Computed values

According to PBEsol ΔSCF on r2SCAN+rVV10 geometries, a Cl atom (bonded to Al) of intact adsorbed AlCl3 on SiO2(101) (α-cristobalite, single SiOH: 4.9 nm⁻²) (surface coverage 0.61 nm⁻²) (remark: not checked against measurements) has a chemical shift ΔE_b of the chlorine 2p3/2 binding energy relative to chlorine bonded to aluminum in AlCl3 vapour of -1.68 eV.

According to r2SCAN ΔSCF on r2SCAN+rVV10 geometries, a Cl atom (in AlCl2; bonded to Al; accepting an H bond from O; one of 2 alike) of the adsorbed product of the step O-H* + AlCl3 → O-AlCl2* + HCl on hydroxylated α-Al2O3(0001) (15.3 bridging OH/nm²) (surface coverage 0.73 nm⁻²) (remark: not checked against measurements; the product may have lower forms) has a chemical shift ΔE_b of the chlorine 2p3/2 binding energy relative to chlorine bonded to aluminum in AlCl3 vapour of -4.06 eV, a Cl 2p3/2 BE shift, initial-state part (reference: Cl bonded to Al in gas-phase AlCl3) of -2.95 eV and a final-state term of ΔBE(Cl 2p3/2) vs. gas-phase AlCl3 (reference Cl bonded to Al) of -1.11 eV.